r2SCAN meta-GGA predicts that SnGe3S2Se2 (R3m) (at 3 GPa) has a lowest optical-branch frequency at the BZ center (negative for an imaginary mode) of 53.36 1/cm. PET-OMat-S (machine-learned potential) predicts that Sn4CdSTe4 (R3m) has a lowest optical-branch frequency at the BZ center (negative for an imaginary mode) of -27.00 1/cm.